First-principles data

S-site Br (site 4 of 4) in S4 Ta1 W1 in #164 (1 in 24) was studied in rev-vdW-DF2, where its substitution energy equals -0.02 eV.

Within PBEsol, P substituting for Ge (site 2 of 5) in Sn2Si3Ge5 in Cm (1 in 15) (remark: doubtful) is found to have a substitution energy of 0.48 eV.

S-site Se in galena (PbS) (1 in 16) was studied in PET-OMat-S (machine-learned potential), where its substitution energy equals 0.03 eV.

Within PBE, Ni substituting for Ir in IrPt3Si4 in Pm (1 in 4) is found to have a substitution energy of 0.52 eV.

Within PET-OMat-S+D3(BJ) (machine-learned potential), Pb substituting for Al in MgInAlO4 in R3m (1 in 4) is found to have a substitution energy of 6.80 eV.

Within SevenNet-l3i5 (machine-learned potential), Ni-site Fe in Nb1 Ni1 Si1 in #216 (1 in 8) is found to have a substitution energy of -0.35 eV.

S-site Cl in Hf1 S1 Te1 in #187 (1 in 8) was studied in PET-OMat-S (machine-learned potential) (remark: doubtful: it includes the strain energy of another functional's geometry), where its substitution energy equals -0.80 eV.

Hg-site Zn in Hg1 La1 in #123 (under +3% of biaxial strain in the (001) plane, 1 in 16) was studied in PET-OMAD-S (machine-learned potential), where its substitution energy equals 0.61 eV.